{"compound": "α-cristobalite SiO2(101) surface with 4.9 single silanol groups per nm²", "system": "C atom (in C10H23MoN3; bonded to 3 H and C; one of 6 alike) of the adsorbed product of the step O-Mo(NtBu)2(NMe2)* + O → O-Mo(NtBu)2(NMeCH2)* + OH (earlier: Mo(NtBu)2(NMe2)2 binds at O-H and loses NMe2 as HNMe2), coverage 0.61 per nm²", "method": "r2SCAN on r2SCAN+rVV10 geometries", "remark": "the product may have lower forms", "net Bader charge of the carbon atom in the ground state [e]": 0.01, "QTAIM charge of C in the presence of the core hole, including the hole's charge [e]": -1.09, "adsorbate Bader electron gain in the core-hole state (overstates charge transfer)": 0.07, "initial-state C 1s CLS range over like atoms (max − min) [eV]": 0.39}